Computed values

At the PBEsol level, BaNi2Ga2 (space group I4/mmm) shows a formation energy per atom of -0.3 eV/atom. At the LDA level, the (110) surface of InAlAsSb (space group Pmn21) (15.0 Å film) shows an E_vac − E_VBM of 5.0 eV. According to LDA, the RbScO2(110) surface (space group I-42d) (10.5 Å thick layer) has an E_vac − E_VBM of 4.6 eV. According to HSE06, Y3Pt12Sn (space group P4/mmm) has a DOS within ~0.4 eV of E_F of 0.482 states/eV per atom. According to sX-LDA, neutral S on the Sn site in PbSnS2 (space group P-1) (32-atom host supercell) (remark: doubtful: the cells may differ in a second way, such as a distortion that only some of them made, so their differences needn't come from the stated change) has a calculated max. energy gap near E_F of 0.326 eV and a calculated electronic gap between occupied and empty levels of 0.326 eV. When undoped PbSnS2 (Pnma) is measured, the optical gap is 1.05 eV. According to SOGGA, neutral interstitial B in BaCa4Zn (space group P4/mmm) (24-atom supercell, elemental reference states) (remark: doubtful: it includes the strain energy of another functional's geometry) has a formation energy of 1.1 eV. According to r2SCAN, Ti-site Si in Ti3Sn (space group Pm-3m) (on 1 of 24 sublattice sites) has a ⟨d_NN⟩ (dopant site, 12-fold coordination) of 2.885 Å and a relative change in mean atomic volume of -0.787 %. At the r²SCAN+SOC level, Ga-site Mg (next to 3 N) in Ga4N3As (space group Cm) (on 1 of 16 sublattice sites) shows a DOS within ~0.4 eV of E_F of 0.056 states/eV per atom. According to PBEsol, V6Mo (space group P-1) has a volume per atom of 13 Å^3/atom. At the r2SCAN level, Hf5Cr3Zn4N4 (space group Cm) (remark: doubtful: the cell and its end members may not have kept one structure) shows a Cr2ZnN–Hf2ZnN mixing energy (P63/mmc endmembers as reference) of -49.86 meV/atom. At the HSE12 level, Mn-site Tc in a sheet of Mn2NiO8 (on 1 of 6 sublattice sites) shows a conduction band minimum below the vacuum level of 6.2 eV. At the HSE06 level, Hf-site Ta in Hf4Co7Ge6 (space group Im-3m) (on 1 of 8 sublattice sites) shows a DOS within ~0.4 eV of E_F of 0.315 states/eV per atom. At the r²SCAN+D3(BJ) level, GeTe (space group C2/m) shows a DOS within ~0.4 eV of E_F of 0.221 states/eV per atom. At the BEEF-vdW level, Ti3MoAl2 (space group P-3m1) shows a DOS within ~0.4 eV of E_F of 0.603 states/eV per atom. According to HISS, a sheet of YFeF6 (space group C2/m) (1-layer slab) has a calculated band-gap energy of 6.5 eV. According to PBEsol, the ScPtNiGa(10-10) surface (space group P63mc) (7.2 Å thick layer) has a work function Φ of 4.0 eV. According to HSE06, In (space group P63/m) has a calculated band-gap energy of 0.0 eV. In experiments on In (phase not stated), the band gap is 0 eV (a metal, no gap). At the MACE-MPA-0 (machine-learned potential) level, As substituting for Ge in Sc4GeTe3 (space group Cmmm) (1 in 4) shows a ΔE_sub of -0.9 eV. At the r²SCAN0 level, VOF2 (space group P21/c) shows a calculated electronic gap between occupied and empty levels of 4.440 eV and a largest atomic spin magnetic moment of 0.835 μ_B. At the MS-PBEl level, the Ag2CdSiTe4(100) surface (space group I-42m) (15.7 Å thick layer) shows an E_vac − E_VBM of 5.5 eV. According to r²SCAN+SOC, a neutral Si monovacancy (next to 2 Co, 4 Ni and 3 Pt) in CoPt4Ni3Si4 (space group Pm) (24-atom host supercell) has a DOS within ~0.4 eV of E_F of 0.584 states/eV per atom. According to SevenNet-l3i5+D3(BJ) (machine-learned potential), KLiTa2O6 (space group R3) has a formation energy per atom of -2.7 eV/atom. At the PBEsol level, Sn-site Ga in paolovite (Pd2Sn) (on 1 of 8 sublattice sites) shows a ΔE_sub of -0.2 eV. At the BEEF-vdW level, a neutral Cu interstitial in Ba2CuAuO4 (space group P4/mmm) (32-atom supercell, elemental reference states) (remark: doubtful: it includes the strain energy of another functional's geometry) shows a formation energy of 0.5 eV. According to DD-RSH-CAM, neutral Al on the As site in ordered Ga0.25Al0.75P0.5As0.5 (space group P-4m2) (32-atom host supercell) (remark: doubtful) has a net magnetic moment of the simulation cell (spin only) of 0.000 μ_B. At the PET-MAD-S 1.6 (machine-learned potential) level, the MgNb2Rh3(110) surface (space group P4/mmm) (8.2 Å thick layer) shows a surface energy γ of 2.2 J m⁻². At the LDA level, the (311) surface of ScRh3 (space group Pm-3m) (3.5 Å film) shows a calculated band-gap energy of 0.0 eV. According to r2SCAN, a (001) film of LaRuSn (about 10 Å thick (on the ordered crystal's own axes), with Y for the outermost La) has a calculated band-gap energy of 0.0 eV. At the PET-OMat-S (machine-learned potential) level, Cu4Zn3Al2 (space group P-3m1) shows a formation energy per atom of -0.1 eV/atom. According to PBEsol, the Li2TaO3(010) surface (space group C2/m) (8.8 Å thick layer) has a surface energy γ of 1.8 J m⁻². According to PBEsol, the (100) surface of Ag4Zn5 (space group I4/mmm) (8.2 Å film) has a surface energy γ of 1.2 J m⁻². At the PBEsol level, ordered NiGe0.5Si0.5 (space group Pmc21) shows a calculated band-gap energy of 0.0 eV.